Computed values

Calculations on Cd3LiCsO4 (No. 8) with PBEsol yield a volume of 15.7 Å³ per atom.